ωB97M-V//ωB97X-D3(BJ) predicts that the exchange reaction ReCl5(g) + BH3(g) → ReHCl4(g) + BH2Cl(g) (remark: not checked against measurements; strong spin-orbit coupling is left out) has a reaction enthalpy at 298 K of -44.2 kJ/mol, a Gibbs energy of reaction at 100 °C and 1 bar of -56.4 kJ/mol, a Gibbs energy of reaction at 200 °C and 1 bar of -59.4 kJ/mol, a Gibbs energy of reaction at 300 °C and 1 bar of -62.3 kJ/mol and a Gibbs energy of reaction at 400 °C and 1 bar of -65.2 kJ/mol. RPBE//rev-vdW-DF2 predicts that the dissociation of adsorbed PH into adsorbed H and P on Cu(111) has an activation barrier from the adsorbed reactant of 0.43 eV. r²SCAN on r²SCAN+rVV10 geometries predicts that an F atom (bonded to 2 La of the surface) of reacted ClF3 (split into ClF (on La) and 2 × F (on La)) on clean h-La2O3(0001) surface (adsorbed at a surface density of 0.83 × 10¹⁴ per cm²) (remark: other products may be lower) has a Bader charge of F (ground state) of -0.72 e. HSE06 (partly with r²SCAN force constants) + T-matrix and Boltzmann transport gives a Zr-on-Al substitution in wurtzite AlN (charge state -1, 2 unpaired electrons, free-carrier scattering neglected, defect concentration 1 × 10²⁰ cm⁻³) (remark: the same calculation in r2SCAN missed its lab check on dopants that give free carriers; the defect's scattering is probably a little low; leaves out scattering by the defect's spin or reorientation; from a small supercell, whose images affect the defect strongly) a mean phonon-defect scattering rate from the force-constant change alone (2 THz) of 0.97 ns⁻¹, a mean phonon-defect scattering rate from the force-constant change alone (3 THz) of 6.2 ns⁻¹, a mean phonon-defect scattering rate from the force-constant change alone (4 THz) of 31 ns⁻¹, a mean phonon-defect scattering rate from the force-constant change alone (6 THz) of 210 ns⁻¹, a mean phonon-defect scattering rate from the force-constant change alone (8 THz) of 130 ns⁻¹ and a mean phonon-defect scattering rate from the force-constant change alone (12 THz) of 120 ns⁻¹. HSE06 on r²SCAN geometries gives an In atom (bonded to 5 O at 2.00 to 2.18 Å) (the higher in coupling of 2 such) in a-InGaO (In:Ga = 2:1) (quenched sample no. 8, free of defects) (remark: such values missed their lab check, which had only other elements; a learned potential made the glass) a quadrupole coupling C_Q of ¹¹⁵In of 154 MHz. r²SCAN+rVV10 with HSE06 band edges gives Cr at an interstitial site in rhombohedral Bi3SbTe6 in R-3m (chemically ordered alloy, growth conditions giving the lowest formation energy, Δμ(Cr) = -0.82 eV with respect to elemental Cr) (remark: a lower state may be missing; not checked against measurements) a formation energy with Fermi level at valence band top (charge +3) of 0.49 eV, a formation energy with Fermi level at valence band top (charge +2) of 0.55 eV, a formation energy with Fermi level at valence band top (charge +1) of 0.84 eV and a formation energy with Fermi level in mid gap of 1.19 eV. DFT-HSE06 predicts that the vacancy–O complex (V_N–O_N) in cubic BN in F-43m (charge +1, spin 1/2, about Cs symmetry, nucleus: B with 3 N at 1.54 to 1.61 Å and 1 B at 1.93 Å, 1.93 Å from the atom with the most spin) (remark: this charge is never the stable one; in a test radical the isotropic part was over 25% off the all-electron value) has an isotropic ¹¹B hyperfine coupling a of 91.4 MHz and an axial ¹¹B hyperfine coupling b (A∥ = a + 2b) of 15.0 MHz. DFT-HSE06 predicts that N on P's site next to Si on Ga's site in zinc-blende GaP in F-43m (in its lowest form at each charge) (remark: the pair may not be bound; not checked against measurements) has a transition level above valence band (+1/0) of 1.75 eV, a pressure coefficient of the transition level's height above the valence band (+1/0) of 10 meV/GPa and a pressure coefficient of the transition level's depth below the conduction band (+1/0) of -29 meV/GPa. DFT-r2SCAN predicts that an O atom (bonded to 3 In and 1 Zn at 1.95 to 2.33 Å) in amorphous In-Zn oxide (In:Zn = 2:1) (defect-free, quenched sample 6) (remark: such values missed their lab check; a learned potential made the glass) has a quadrupole coupling C_Q of ¹⁷O of 1.37 MHz and a field-gradient asymmetry η of 0.10. rev-vdW-DF2 predicts that MoBr4 adsorbed on Si-terminated Mo3Si(110) precovered with 5.9 I per nm² (simulation cell of 1.35 nm² in the surface plane) (remark: an adsorbed state may be short-lived) has a longest Mo-Br bond length within the adsorbate of 2.39 Å. optB88-vdW//rev-vdW-DF2 gives AlH(CH3)2* → Al(CH3)2* + H* on Al-terminated θ-CuAl2(001) with 6.8 I/nm² preadsorbed (simulation cell of 1.46 nm² in the surface plane) (remark: the same calculation in rev-vdW-DF2 missed its lab check on clean surfaces' barriers; the surface itself rearranges; an adsorbed state may be short-lived; the layer rearranges into a higher form than its reference, and a lower one may exist) an activation barrier from the adsorbed reactant of 0.75 eV. DFT-r2SCAN gives N trapped at a vacancy of C in cubic TiC in Fm-3m (N at a site neighboring 6 Ti) (remark: not checked against measurements; the lowest interstitial has a host atom off its site, which may take a high barrier to reach; in the undisturbed crystal it would dissolve less, bind to vacancies much more strongly and perhaps move faster) a binding energy of interstitial N to the vacancy (positive if they attract, without zero-point energy) of 4.20 eV and a binding energy of interstitial N to the vacancy (positive if they attract, with zero-point energy) of 4.21 eV.